Computed values

At the r²SCAN-D4//rev-vdW-DF2 level, solid In2(C7H17N2O)2(Me)4 (C7H17N2O has SMILES CN(C)CC([O-])CN(C)C) (molecular crystal, space group P-1, 1 formula unit per primitive cell, an ordered model of a disordered crystal) (remark: the same calculation in rev-vdW-DF2 missed its lab check on differences between like compounds; melting and decomposition are ignored; this method overstates metal-organics' vapor pressures, on average over tenfold; a very soft mode may overstate the entropy and pressure) shows a log10 of the vapor pressure in Pa at 25 °C of -4.7, a log10 of the vapor pressure in Pa at 150 °C of 1.8, a log10 of the vapor pressure in Pa at 200 °C of 3.4, a log10 of the vapor pressure in Pa at 250 °C of 4.7 and a T$_{sub}$(P$_{vap}$ = 1 Torr) of 433 K.
According to DFT (LDA), the 12-formula-unit anatase TiO$_2$ cell containing 2 Y_Ti and 1 oxygen vacancy (V_O) (most favorable arrangement found, P1 symmetry, no external stress, a ≤ b in the ideal anatase frame) (remark: not checked against measurements; includes local shifts around the defects) has a mean Ti polar displacement along the a axis of 0.008 Å, an average Ti polar off-centering along b of 0.014 Å and an average Ti polar off-centering along c of 0.008 Å.
According to r²SCAN+rVV10, the reaction Si-H + HF → Si-F + H2 of one molecule with one Si-H bond in non-crystalline SiCN hydrogenated to 39 at.% H (cell formula Si$_{36}$N$_{22}$C$_{28}$H$_{54}$) (for one reaction site picked to give a low-energy transition state, where H bonded to 1 Si is displaced from Si bonded to 1 H, 2 N and 1 C, breaking a 1.49 Å bond) (remark: the glass is a bond-switching model) has a ΔE$_{ZPE}$ (free gas + empty glass → pre-reactive complex) of 0.05 eV and a ZPE correction to the reaction energy (relative to the free gas and the empty glass, by-product removed to the gas phase) of -0.14 eV.
At the DFT (r2SCAN) level, an In atom (bonded to 5 O; 3.63 Å from the defect) at an O vacancy holding two H (charge 0; as two H on metals; the missing O was bonded to 1 In and 2 Ga; nearest metals Ga at 1.9 Å, Ga at 2.0 Å, In at 2.2 Å, In at 3.5 Å and Ga at 3.7 Å) in In-Ga-O in the amorphous phase (In:Ga at. ratio 1:1) (remark: such values missed their lab check, which had only other elements; a learned potential made the glass) shows an indium-115 quadrupolar coupling C_Q of -184 MHz and a η$_Q$ of 0.34.
According to r²SCAN+rVV10, wz-AlN with Y on 16.7% of all cation sites, added plane by plane to adjacent (0001) layers (fully relaxed Al$_{40}$Y$_8$N$_{48}$ supercell) has a calculated density of 3.705 g/cc, an effective polar-mode frequency perpendicular to the c-axis of 585 cm^-1 and an effective frequency of polar phonons polarised along c of 566 cm^-1.
At the DFT (r2SCAN) level, O sitting interstitially at the (101) twin boundary in TiSi$_2$ (C54 structure) (most stable site, one solute atom per 0.80 nm², with a the shortest axis and c the longest) shows a closest O-Si separation at the solute atom of 1.66 Å, a closest O-Ti separation at the solute atom of 2.16 Å, a Bader charge of solute O of -1.75 e and a site volume of the O solute from Voronoi tessellation of 9.7 Å³.
At the DFT (r2SCAN) level, a substitutional carbon impurity at the oxygen site in MgO (magnesium oxide) [Fm-3m] (relaxed off-site C, interstitial–vacancy-like configuration, defect charge +4) shows an on-site spring constant k$_{min}$ of carbon in the most compliant direction of 24.3 eV/Å², a middle eigenvalue of the on-site force-constant matrix of C of 24.3 eV/Å² and a maximum principal value of the onsite force-constant tensor Φ$_{ii}$ of the carbon atom of 32.0 eV/Å².
According to r²SCAN+rVV10, a surface O atom (bonded to 2 Si; 2.3 Å below the surface's top heavy atom; one of 7 alike) of α-quartz SiO2(0001) with 9.7 geminal silanols per nm² has a shortest O-Si bond distance of 1.61 Å and a longest O–Si bond length of 1.62 Å.
According to transition-state theory with Eckart tunneling on PW6B95-D3(BJ)//ωB97X-D3(BJ), the gas-phase conversion of Co(CH$_2$CHCH$_2$)(CO)$_3$ to CoCl(CO)$_3$ via protonolysis by HCl with release of CH$_3$CHCH$_2$ (remark: the same calculation in ωB97M-V missed its lab check on rates; needs a change of spin, so may be far slower) has a log10 of the HPL rate coefficient (cm³ molecule⁻¹ s⁻¹) on the triplet PES at 100 °C of -21.1, a log10 of the HPL rate coefficient (cm³ molecule⁻¹ s⁻¹) on the triplet PES at 200 °C of -19.0, a log10 of the HPL rate coefficient (cm³ molecule⁻¹ s⁻¹) on the triplet PES at 300 °C of -17.6 and a log10 of the HPL rate coefficient (cm³ molecule⁻¹ s⁻¹) on the triplet PES at 400 °C of -16.6.
At the DFT (r2SCAN) level, a substitutional carbon impurity at the oxygen site in zeta-niobium pentoxide (8f Wyckoff site, 2 Nb neighbours, mean distance 1.94 Å) shows a d$_{min}$(C–O), q = +6 of 1.27 Å, a distance of the C atom from the lattice site, charge +6 of 1.83 Å, a d$_{min}$(C–O), q = +1 of 1.27 Å, a distance of the C atom from the lattice site, charge +1 of 0.91 Å, a d$_{min}$(C–Nb), q = -2 of 1.87 Å and a distance of the C atom from the lattice site, charge -2 of 0.36 Å.
According to rev-vdW-DF2, N out-diffusion at the Ru(10-10) surface (1.4 N nm⁻², initial state: lowest-energy site 2.15–4.3 Å deep, final state: lowest-energy site ≤ 2.15 Å deep) has an overall activation barrier E$_a$ (not ZPE-corrected) of 1.28 eV, a zero-point energy correction to the barrier of 0 eV and a ν$_0$(300 °C) of 5.9e+12 s⁻¹.
According to r²SCAN+rVV10 + transition-state theory with a kT/h prefactor, a dangling bond on a Si atom bound to one other Si and two O atoms in the vicinity of the SiO$_2$ interface on (110) Si$_{0.75}$Ge$_{0.25}$ pseudomorphic to Si (1.4 Å into the amorphous SiO2 from interface 1, total charge 0, reaction: Si-H + H2O → Si-OH + H2) (remark: one path at one site in one model; not checked against measurements) has a lg(k$_f$/s⁻¹), ZPE-corrected, at 125 °C of -5.9 and a lg(k$_f$/s⁻¹), ZPE-corrected, at 400 °C of 2.0.
At the scalar-relativistic LDA level, an isolated pair of neutral He and Ir atoms (lowest electronic state found, head-on collision, by centre-of-mass energy) (remark: not checked against measurements; lacks spin-orbit coupling, which matters here) shows an internuclear separation at closest approach for E = 1 eV of 1.371 Å, an internuclear separation at closest approach for E = 3 eV of 1.242 Å, an internuclear separation at closest approach for E = 10 eV of 1.065 Å, an internuclear separation at closest approach for E = 30 eV of 0.877 Å and an internuclear separation at closest approach for E = 100 eV of 0.658 Å.
At the HSE06 ΔSCF on r²SCAN geometries level, a Ga atom (with a share of the trapped electrons; neighbours O at 1.84, 1.93 and 1.95 Å; nearest metal Zn at 2.40 Å; 3.74 Å from the defect) at an O vacancy holding one H (charge -1; as H on metal; the missing O was bonded to 1 Ga and 3 Zn; nearest metals Ga at 1.7 Å, Zn at 1.8 Å, Zn at 2.1 Å, Ga at 3.7 Å and In at 3.7 Å) in amorphous InGaZnO4 of low density (4.75 g/cm³) (remark: not checked against measurements; a learned potential made the glass; it may ionize in a larger cell; metals trap two of the electrons, and in HSE06 such forms are almost never as stable as charge +1; without the cell's charged background, about 0.2 eV higher per unit of positive charge) shows a Ga 2p core-level binding energy shift relative to the Ga average in the defect-free film of -1.07 eV.
At the DFT (r2SCAN) level, the aluminum vacancy in theta-alumina (minimum-energy configuration at every charge state) (remark: not checked against measurements) shows an E(-/2-) - E$_{VBM}$ of 1.12 eV, a d(E$_T$ − E$_V$)/dp, -1/-2 level of 7 meV/GPa and a pressure derivative of the (-1/-2) level depth below the conduction-band minimum of 38 meV/GPa.
At the transition-state theory on optB88-vdW//r²SCAN+rVV10 level, MoCl5 adsorbed on a full inhibitor layer of butanethiol (bound by BuSH + OH* → C4H9S* + H2O; 2.7 per nm²), less one molecule per cell, on a-TiO$_2$ slab with 4.1 surface OH per nm² (1.46 nm² periodic slab model) (remark: not checked against measurements; one patch of a glass that a learned potential made; with estimated vibrations) shows a molecular desorption activation energy from the local Arrhenius slope at 400 °C of 1.73 eV, a common logarithm of k$_{des}$ in s⁻¹ for the molecularly adsorbed species leaving intact at 250 °C of 1.9, a common logarithm of k$_{des}$ in s⁻¹ for the molecularly adsorbed species leaving intact at 400 °C of 5.6 and a common logarithm of k$_{des}$ in s⁻¹ for the molecularly adsorbed species leaving intact at 550 °C of 8.0.